DFT results

Q: What does DFT (r2SCAN) give for Sb substituting for Se (next to 3 Mg and 1 Zn) in Mg2CdZn2Se5 (space group Imm2) (5% Sb)?
A: The net spin magnetic moment per cell is 1 μ_B and the largest on-site spin moment is 0.290 μ_B.

Task: estimate the DFT (LDA) result for a Va_Ni (q = 0) center in VNi₂PO₇ (space group Cm) (33-atom supercell).
Answer: net spin magnetic moment per cell 8 μ_B and largest on-site spin moment 1.571 μ_B

Task: estimate the DFT-PBEsol result for an Al_Ge center in CaGeTe₂ (space group Pm) (on 1 of 8 sublattice sites) (remark: doubtful).
Answer: net spin magnetic moment per cell 0.099 μ_B and largest on-site spin moment 0.022 μ_B

Task: estimate the B1WC result for Ca substituting for Na (site 1 of 2) in Na2SrSnCl6 (space group R3) (1 in 8).
Answer: net spin magnetic moment per cell 1 μ_B

Q: What does DFT-PBEsol give for a H_O center (next to 1 Fe and 1 Hf) in HfFe₂PbO₆ (space group Amm2) (16.7% H-doped) (remark: not the ground state)?
A: The net spin magnetic moment per cell is 9 μ_B and the largest on-site spin moment is 3.560 μ_B.

Q: What does PBEsol+SOC give for a neutral In vacancy (site 4 of 4) in In4GaAl3N8 (space group Cm) (32-atom cell)?
A: The net spin magnetic moment per cell is 2.948 μ_B, the largest on-site spin moment is 0.475 μ_B and the maximum magnitude of the site-projected orbital moment is 0.002 μ_B.

Q: What does r2SCAN+D3(BJ) give for a Sn_P center in montebrasite (LiHAlPO₅) (on 1 of 4 sublattice sites)?
A: The net spin magnetic moment per cell is 1 μ_B and the largest on-site spin moment is 0.747 μ_B.

Task: estimate the HISS result for a v_O (q = 0) center in Fe₃H₄O₂F₈ (space group C2/m) (34-atom supercell) (remark: not the ground state).
Answer: net spin magnetic moment per cell 28 μ_B and largest on-site spin moment 4.351 μ_B

Q: What does r2SCAN+D4 give for a Cl_O center in AgRbO₂ (space group Cmcm) (on 1 of 16 sublattice sites)?
A: The net spin magnetic moment per cell is 1 μ_B and the largest on-site spin moment is 0.365 μ_B.

Task: estimate the DFT (LDA) result for a v_Zn (q = 0) center (site 2 of 2) in ZnHgMgS₃ (space group P3m1) (48-atom supercell) (remark: doubtful: the moment doesn't fit the electron count, so bands are partly filled on this k-mesh).
Answer: net spin magnetic moment per cell 0.983 μ_B and largest on-site spin moment 0.154 μ_B

Task: estimate the r2SCAN+rVV10 result for a Ta_Se center in β-InSe (on 1 of 16 sublattice sites).
Answer: net spin magnetic moment per cell 0.971 μ_B and largest on-site spin moment 0.431 μ_B

Q: What does DFT-PBEsol give for a Cl_O center in BaP₂O₄H₄ (space group Ccce) (on 1 of 16 sublattice sites)?
A: The net spin magnetic moment per cell is 1 μ_B and the largest on-site spin moment is 0.573 μ_B.

Q: What does DFT (r2SCAN) give for a Sb_Te center in ordered Mg₀.₅Cd₀.₅S₀.₅Te₀.₅ (space group Pmm2) (on 1 of 8 sublattice sites)?
A: The net spin magnetic moment per cell is 1 μ_B and the largest on-site spin moment is 0.299 μ_B.

Q: What does r2SCAN+D3(BJ) give for a Va_F (q = 0) center (site 2 of 2) in VBaKF₆ (space group P3m1) (27-atom supercell)?
A: The net spin magnetic moment per cell is 7 μ_B and the largest on-site spin moment is 2.022 μ_B.

Task: estimate the DFT-PBEsol result for a Re_Hf center in hafnon (HfSiO₄) (on 1 of 8 sublattice sites).
Answer: net spin magnetic moment per cell 1 μ_B

Q: What does DFT-PBEsol give for a v_Na (q = 0) center in InNaK₂Br₄ (space group P2/m) (32-atom supercell)?
A: The net spin magnetic moment per cell is 0.991 μ_B and the largest on-site spin moment is 0.087 μ_B.

Q: What does r2SCAN+rVV10 give for a P_S center (next to 3 Mo) in ordered W₀.₅Mo₀.₅S₀.₅Te₁.₅ (space group P3m1) (on 1 of 6 sublattice sites) (remark: doubtful)?
A: The net spin magnetic moment per cell is 0.440 μ_B and the largest on-site spin moment is 0.099 μ_B.

Q: What does DFT (r2SCAN) give for a v_Ti (q = 0) center in TiSrF₅ (space group C2/c) (28-atom supercell)?
A: The net spin magnetic moment per cell is 0.000 μ_B and the largest on-site spin moment is 0.000 μ_B.

Task: estimate the r2SCAN+rVV10 result for a neutral Li interstitial in ScIn2CrS6 (space group R3) (40-atom cell).
Answer: net spin magnetic moment per cell 13 μ_B and largest on-site spin moment 2.993 μ_B

Q: What does DFT (r2SCAN) give for a v_Cl (q = 0) center (2-fold site) in MgKCl₃ (space group P4/mbm) (40-atom supercell)?
A: The net spin magnetic moment per cell is 1 μ_B and the largest on-site spin moment is 0.059 μ_B.

Q: What does DFT-PBEsol give for an As_S center (site 2 of 2) in Ag₂Rb₂GeS₄ (space group C2/c) (on 1 of 16 sublattice sites)?
A: The net spin magnetic moment per cell is 1 μ_B and the largest on-site spin moment is 0.261 μ_B.

Q: What does DFT-PBEsol give for a Fe_Mn center (site 1 of 2) in Mn₂InBiO₆ (space group R3) (on 1 of 8 sublattice sites) (remark: doubtful: the moment doesn't fit the electron count, so bands are partly filled on this k-mesh)?
A: The net spin magnetic moment per cell is 31.14 μ_B and the largest on-site spin moment is 3.504 μ_B.

Q: What does hybrid DFT (HSE06) give for a Pb_Cu center in SnCoCu₂Se₄ (space group I4̄2m) (on 1 of 8 sublattice sites) (remark: doubtful)?
A: The net spin magnetic moment per cell is 0.000 μ_B and the largest on-site spin moment is 2.495 μ_B.

Task: estimate the PBEsol+U result for a Sn_V center in V₂MgO₆ (space group C2/m) (on 1 of 12 sublattice sites).
Answer: net spin magnetic moment per cell 0.999 μ_B and largest on-site spin moment 0.465 μ_B